Computed values

Pd3Cu2AgIn2 (R3m) by SevenNet-0 (machine-learned potential) → mean atomic volume 16.1 Å^3/atom
ReV (P2_1/m), +3% shear deformation between [010] and [100] by DFT (r2SCAN) → N(E) within ~0.2 eV of EF 0.536 states/eV per atom, average vF 5.508 10⁵ m/s, strain energy per atom 5.929 meV atom⁻¹, τ 4.521 GPa
lanthanum antimonide (P6_3/mmc) by hybrid DFT (HSE06) → calculated energy band gap 0.00 eV [observed: LaSb (NaCl type, Fm-3m): band gap 0 eV (a metal, no gap)]
TaLuSe4 (P2/c) by DFT (r2SCAN) → effective mass of electrons 1.22 m_0
ZnPb2S2Se (Cmc2_1), (001) biaxial strain, ε = -1.5% by DFT (PBEsol) → mean atomic volume 27.4 Å^3/atom
NiIn5 (Pmma) by MACE-MPA-0 (machine-learned potential) → frequency of the lowest Γ-point optical mode (negative values denote imaginary frequencies) 18.42 cm⁻¹
Pb4O2TeSe (Amm2) by MACE-MPA-0 (machine-learned potential) → formation energy -0.73 eV atom⁻¹
CuIr3Hf2Si4 (P-4m2) by LAK → N(E) within ~0.2 eV of EF 0.510 states/eV per atom
TlCuNa2F6 (Fm-3m) by PBEsol+DMFT → calculated energy band gap 0.00 eV
Ruddlesden-Popper Sr2SnO4 (I4/mmm), at 3 GPa by AM05 → mh* (harmonic average over directions) 1.330 m_0
ordered Hg0.25Zn0.75S0.5Se0.5 (Pmm2) by PET-MAD-S 1.6 (machine-learned potential) → formation energy -0.75 eV atom⁻¹
GaB4As3P2 (R3m) by DFT (r2SCAN) (remark: doubtful: the result may have an error that comes from the set-up or the analysis) → mean distance between the As site and its first-shell neighbors 2.140 angstrom
Mg4CuGa (I422), at 2 GPa by PET-MAD-S 1.6 (machine-learned potential) → mean atomic volume 18.3 Å^3/atom
Sc6N (P-31m) by MACE-MPA-0 (machine-learned potential) → bulk elastic modulus 59 GPa
ErSBr (Pmmn) by rVV10 → ρ_calc 5.371 g/cc, average nearest-neighbor distance 2.752 angstrom, a-axis lattice constant 4.093 angstrom, b 5.375 angstrom, lattice parameter c 7.848 angstrom, average distance from the S site to its 4 nearest neighbors 2.735 angstrom [observed: density 5.39 g/cm³ (FeOCl type, X-ray density)]
ordered Cs0.4Na0.2Li0.4Br (C2/m) by DFT (PBEsol) → mean atomic volume 31.6 Å^3/atom